Compound, Symmetry, Method, Absorption cross section per unit volume of a small sphere in water from 400 to 700 nm [μm²/μm³], Absorption cross section per unit volume of a small sphere in water from 700 to 1350 nm [μm²/μm³]
La-Cu-Au-Al compound La2CuAu4Al3, P-4m2, r2SCAN, 25, 5.2
Ti4ZnAl5, P4/m, r2SCAN, 16, 5.1
Hf5C4N, Immm, r2SCAN, 14, 11
ScZr2Al, I4/mmm, r2SCAN, 14, 4.4